First-principles data

MgLaNi2Ga2 (P-3m1)
functional: PBEsol
formation energy from the elements: -0.48 eV/atom

CaIrNiSi2 (I-4m2)
functional: RPA@r2SCAN
formation energy from the elements: -0.69 eV/atom

Ca4Ru (Pm-3m)
functional: r2SCAN
formation energy from the elements: 0.16 eV/atom

TiRuTe (F-43m)
functional: PET-MAD-S 1.6 (machine-learned potential)
formation energy from the elements: -0.67 eV/atom

BaAuO2 (C2/m)
functional: r2SCAN+D3(BJ)-ATM
formation energy from the elements: -1.66 eV/atom

CaZnAgSi2 (I-4m2)
functional: AM05
remark: doubtful: it includes the strain energy of another functional's geometry
formation energy from the elements: -0.35 eV/atom

SrAlSi2 (P-3m1)
functional: HSE06
remark: doubtful: it includes the strain energy of another functional's geometry
formation energy from the elements: -0.33 eV/atom

nickel ditelluride (NiTe2) (Pnnm)
functional: WC
remark: doubtful: it includes the strain energy of another functional's geometry
formation energy from the elements: -0.17 eV/atom
lab value: NiTe2 (P-3m1): formation enthalpy = -21 kcal/mol, or -0.304 eV/atom (298 K)

RbKO6 (C2/m)
functional: LDA
formation energy from the elements: -0.85 eV/atom

RuRh2In2Ga (I4/mmm)
functional: MS-PBEl
formation energy from the elements: -0.36 eV/atom

Ti4GeSiC2 (P-6m2)
functional: rSCAN
remark: doubtful: it includes the strain energy of another functional's geometry
formation energy from the elements: -0.91 eV/atom

Sc4CS3 (I4/mmm)
functional: HSE06
formation energy from the elements: -1.75 eV/atom

BaPdCdGa (R3m)
functional: HSE06
formation energy from the elements: -0.55 eV/atom

Sr2PdAgN (P4/mmm)
functional: PET-OMAD-S (machine-learned potential)
formation energy from the elements: -0.42 eV/atom

Ti2InSi (P4/mmm)
functional: rVV10
formation energy from the elements: -0.27 eV/atom

PdAl4Si (R-3m)
functional: PET-OMat-S (machine-learned potential)
formation energy from the elements: -0.31 eV/atom